{"compound": "SiH2SiH2(ads) → 2 SiH2(ads) on Mo(111)", "method": "rev-vdW-DF2", "remark": "the barrier may be too low, as DFT didn't follow the whole path; the saddle is mainly another motion than the bond's breaking", "d(Si–Si) at the saddle point for the bond being cleaved [angstrom]": 3.24, "imaginary frequency of the transition state (magnitude, rigid slab) [cm^-1]": 245, "Bader charge on the adsorbate in the transition state (net) [e]": -0.81, "ZPE difference between transition state and initial state [eV]": -0.08}
{"compound": "Al(CH3CH(CH2)CH3)3 adsorbed on Al-terminated θ-CuAl2(001) precovered with 1.6 acac per nm²", "system": "1.83 nm² cell, acac: acetylacetonate", "method": "optB88-vdW//rev-vdW-DF2", "remark": "the same calculation in rev-vdW-DF2 missed its lab check on clean surfaces", "E_ad (negative = bound) [eV]": -1.20}
{"compound": "NiSi", "space_group": "Pnma", "system": "Si on Ni's site paired with one Ni vacancy", "method": "RPBE", "remark": "the same calculation in r2SCAN missed its lab check on diffusion in compounds", "effective defect formation energy in the stoichiometric compound at 300 °C [eV]": 3.15}
{"compound": "isolated neutral As–Y atom pair", "system": "lowest electronic state found, the interaction energy over the bare nuclei's repulsion", "method": "scalar-relativistic r2SCAN", "remark": "not checked against measurements", "φ(r = 1.3 Å)": 0.00323, "φ(r = 1.4 Å)": 0.00229, "φ(r = 1.5 Å)": 0.00161, "φ(r = 1.6 Å)": 0.00106, "φ(r = 1.8 Å)": 0.000357, "φ(r = 2 Å)": -7.48e-05}
{"compound": "the reaction SiH2Br* → SiH2* + Br* on Si-terminated TaSi2(10-12)", "method": "harmonic transition-state theory on optB88-vdW//rev-vdW-DF2", "remark": "the same calculation in rev-vdW-DF2 missed its lab check on barriers", "lg(k_fwd/s⁻¹) at 200 °C": 11.3, "lg(k_fwd/s⁻¹) at 300 °C": 11.6, "lg(k_fwd/s⁻¹) at 400 °C": 11.8, "log10 of the backward rate constant in site⁻¹ s⁻¹ at 300 °C and unit coverages": 7.1}
{"compound": "gaseous GeH2Ph", "system": "name: dihydrido(phenyl)germanium", "method": "ωB97X-D3(BJ)", "Hirshfeld charge of the germanium atom [e]": 0.20, "Hirshfeld charge on each terminal H atom bonded to the central Ge [e]": -0.06, "Hirshfeld charge on the phenyl ligand [e]": -0.08, "Hirshfeld N_α − N_β for the Ge atom": 0.77, "Hirshfeld spin population per terminal H on the central Ge": 0.05, "Hirshfeld spin population on the phenyl ligand": 0.13}
{"compound": "polar Pca2₁ Hf0.5Zr0.5O2 containing Sc on 6.25% of cation sites together with compensating O-site vacancies on 1.56% of O sites", "system": "clamped to the polar phase's (111) plane at -2% biaxial strain, in its own lowest orientation, one quasi-random Hf15Zr15Sc2O63 cell", "method": "r2SCAN+rVV10", "mean Bader net atomic charge on scandium [e]": 2.11, "mean Bader net atomic charge on hafnium [e]": 2.72, "mean Bader net atomic charge on zirconium [e]": 2.68, "mean Bader net atomic charge on oxygen [e]": -1.35}
{"compound": "In-Ga-Zn oxide (amorphous, 1:1:2 metal atomic ratio)", "system": "In atom (bonded to 5 O at 2.08 to 2.16 Å), defect-free, quenched sample 3", "method": "LAK on r2SCAN geometries", "remark": "such values missed their lab check, which had only other elements; a learned potential made the glass", "C_Q(¹¹⁵In) [MHz]": 107}
{"compound": "NO adlayer on the Ru(0001) surface", "system": "1.02 nm² cell", "method": "RPBE//rev-vdW-DF2", "remark": "lies above a mixture of thinner and denser layers in rev-vdW-DF2", "mean adsorption energy per adsorbate at 5.9 per nm² (negative values mean binding) [eV]": -1.98}
{"compound": "reaction Al(N(CH3)2)3* + ScCp2Cl* → Al(N(CH3)2)3Cl* + ScCp2* on Al/Sc-terminated Al3Sc(111)", "method": "rev-vdW-DF2", "remark": "this method missed its lab check", "activation energy relative to the separately adsorbed reactants [eV]": 1.24}
{"compound": "reactant complex of the gas-phase oxidative addition Ru(dmbd)(CO)2 + CH3OH → RuH(CH3O)(dmbd)(CO)2", "system": "singlet; dmbd: 2,3-dimethylbutadiene", "method": "PW6B95-D3(BJ)//ωB97X-D3(BJ)", "remark": "not checked against measurements", "298 K enthalpy referenced to the isolated reactants [kJ mol⁻¹]": -58.9}
{"compound": "Hf(NMe2)4 adsorbed on chlorinated monoclinic HfO2(-111), with 2.3 terminal Cl and 6.9 bridging Cl per nm²", "system": "coverage 0.76 per nm², intact", "method": "HSE06-D3//r2SCAN+rVV10", "remark": "not checked against measurements", "energy of adsorption, negative when adsorption is favorable [eV]": -0.90}
{"compound": "oxygen vacancy (V_O) close to the interface between amorphous Al2O3 and amorphous In3GaZn2O8", "system": "1.4 Å into the amorphous Al2O3 from interface 2, total charge 0, reaction: the O vacancy + H2 → 2 H on its cations", "method": "r2SCAN+rVV10 + transition-state theory with a kT/h prefactor", "remark": "one path at one site in one model; not checked against measurements", "log10 of the ZPE-corrected reverse rate constant in s⁻¹ at 125 °C": -14.7, "log10 of the ZPE-corrected reverse rate constant in s⁻¹ at 400 °C": -3.2}
{"compound": "elementary step SiF3N(CH3)2* + * → SiF2N(CH3)2* + F* on NbSi2(10-12) with Si termination", "method": "rev-vdW-DF2", "remark": "this method missed its lab check; the saddle has no imaginary mode on a rigid slab; the surface itself rearranges; DFT didn't follow the whole path", "forward activation barrier from the adsorbed reactant [eV]": 0.57, "transition-state energy relative to the gas-phase reactant [eV]": 0.00}
{"compound": "interstitial C near the interface of SiO2 on the polar faces of 4H-SiC", "system": "6.8 Å into the 4H-SiC from interface 1, the Si face, (0001), of 4H-SiC against SiO2, bonded to 1 C + 2 Si at charge +2, bonded to 1 C + 3 Si at charge -2", "method": "HISS", "remark": "one site in one model; the same calculation in HSE06 missed its lab check", "effective correlation energy U_eff at charge state 0 [eV]": 0.89, "effective correlation energy U_eff at charge state -1 [eV]": 0.47}
{"compound": "N on O's site in amorphous InGaZnO4 of low density (5.24 g/cm³)", "system": "at an O site originally bonded to Ga at 1.81 Å, Ga at 1.86 Å, Zn at 2.00 Å", "method": "hybrid DFT (HSE06)", "remark": "a learned potential made the glass; not checked against measurements, and a related check on crystals missed; one site in one model", "O-vacancy filling reaction energy vs. ½N2 (q_empty = 0, q_filled = -1, E_F at CBM, favorable below zero) [eV]": 1.03, "O-vacancy filling reaction energy vs. ½N2 (q_empty = +2, q_filled = -1, E_F at CBM, favorable below zero) [eV]": -0.19}